Calculated properties

## Al₂WSiON₄ in P3m1
r2SCAN+rVV10 results
highest directional κL at 300 K (r2SCAN+vdW): 178.8 W/(m·K)

## WSeS in P3̄m1, temperature: 300
r2SCAN+rVV10 results
highest directional κL at 300 K (r2SCAN+vdW): 107.7 W/(m·K)
κL (avg., isotopically pure, 300 K, r2SCAN-BTE): 89.12 W/(m·K)
four-phonon contribution to the total scattering rate of heat-carrying phonons at 300 K (BTE, r2SCAN): 4.0 %
phonon MFP at 50% of cumulative κL at 300 K from the Boltzmann transport equation with r2SCAN: 285.5 nm
aa component of the lattice thermal conductivity tensor at 300 K (BTE with r2SCAN force constants): 107.68 W/(m·K)
r2SCAN lattice thermal conductivity κL in the b direction at 300 K from the phonon Boltzmann equation: 107.68 W/(m·K)

## NiPtS2Cl2 in P-3m1, temperature: 300
r2SCAN+rVV10 results
remark: without scattering by spins
highest directional κL at 300 K (r2SCAN+vdW): 39.5 W/(m·K)
κL (avg., isotopically pure, 300 K, r2SCAN-BTE): 27.29 W/(m·K)
aa component of the lattice thermal conductivity tensor at 300 K (BTE with r2SCAN force constants): 39.51 W/(m·K)
r2SCAN lattice thermal conductivity κL in the b direction at 300 K from the phonon Boltzmann equation: 39.51 W/(m·K)
r2SCAN BTE lattice thermal conductivity along c at 300 K: 0.68 W/(m·K)

## ordered ReSe₀.₅S₁.₅ in Imm2
r2SCAN results
highest directional κL at 300 K (r2SCAN+vdW): 23.9 W/(m·K)

## CaMgP2Se6 in R3
r2SCAN+rVV10 results
highest directional κL at 300 K (r2SCAN+vdW): 4.3 W/(m·K)

## Mg₃H₄O in R3̄m, temperature: 300
r2SCAN+rVV10 results
highest directional κL at 300 K (r2SCAN+vdW): 31.7 W/(m·K)
κL (avg., isotopically pure, 300 K, r2SCAN-BTE): 22.85 W/(m·K)
four-phonon contribution to the total scattering rate of heat-carrying phonons at 300 K (BTE, r2SCAN): 6.0 %
phonon MFP at 50% of cumulative κL at 300 K from the Boltzmann transport equation with r2SCAN: 32.3 nm
aa component of the lattice thermal conductivity tensor at 300 K (BTE with r2SCAN force constants): 31.72 W/(m·K)
r2SCAN lattice thermal conductivity κL in the b direction at 300 K from the phonon Boltzmann equation: 31.72 W/(m·K)

## GaSiAsSe in P-6m2, temperature: 300
r2SCAN+D4 results
highest directional κL at 300 K (r2SCAN+vdW): 53.7 W/(m·K)
κL (avg., isotopically pure, 300 K, r2SCAN-BTE): 37.75 W/(m·K)
four-phonon contribution to the total scattering rate of heat-carrying phonons at 300 K (BTE, r2SCAN): 12.8 %
phonon MFP at 50% of cumulative κL at 300 K from the Boltzmann transport equation with r2SCAN: 160.1 nm
aa component of the lattice thermal conductivity tensor at 300 K (BTE with r2SCAN force constants): 53.74 W/(m·K)
r2SCAN lattice thermal conductivity κL in the b direction at 300 K from the phonon Boltzmann equation: 53.74 W/(m·K)

## NiPtSe₂Br₂ in P3̄m1, temperature: 300
r2SCAN+rVV10 results
remark: without scattering by spins
highest directional κL at 300 K (r2SCAN+vdW): 24.0 W/(m·K)
κL (avg., isotopically pure, 300 K, r2SCAN-BTE): 16.89 W/(m·K)
aa component of the lattice thermal conductivity tensor at 300 K (BTE with r2SCAN force constants): 24.01 W/(m·K)
r2SCAN lattice thermal conductivity κL in the b direction at 300 K from the phonon Boltzmann equation: 24.01 W/(m·K)
r2SCAN BTE lattice thermal conductivity along c at 300 K: 0.59 W/(m·K)

## P₂S₃ in Pnn2, temperature: 300
r2SCAN+rVV10 results
highest directional κL at 300 K (r2SCAN+vdW): 7.4 W/(m·K)
κL (avg., isotopically pure, 300 K, r2SCAN-BTE): 3.84 W/(m·K)
four-phonon contribution to the total scattering rate of heat-carrying phonons at 300 K (BTE, r2SCAN): 9.0 %
phonon MFP at 50% of cumulative κL at 300 K from the Boltzmann transport equation with r2SCAN: 12.3 nm
r2SCAN lattice thermal conductivity κL in the b direction at 300 K from the phonon Boltzmann equation: 0.59 W/(m·K)
r2SCAN BTE lattice thermal conductivity along c at 300 K: 3.48 W/(m·K)